First-principles data

formula  symmetry  method  volume [Å³/atom]
MnTi2O5  Pbam  r²SCAN  11
Li2BaGeS4  I-42m  r²SCAN  23